Within r2SCAN+rVV10, SrTe3 (P4/mmm) is found to have an unscreened Drude ħω_p of 7.30 eV, a minimum principal-axis bare plasma energy ħω_p,min of 7.18 eV, a ħω of the lowest plasmon of 3.29 eV, a photon-energy span of the clear window above the plasmon of 0.00 eV, a Q_LSP (−ε′/ε″) at 633 nm of 7.2 and a percentage of solar radiation absorbed by an opaque slab of 14 %.
Within r2SCAN, Zr2FeCo (P4/mmm) is found to have a ratio of absorption cross-section to particle volume for a small sphere suspended in water at wavelengths of 400 to 700 nm of 11 μm²/μm³ and a ratio of absorption cross-section to particle volume for a small sphere suspended in water at wavelengths of 700 to 1350 nm of 6.0 μm²/μm³.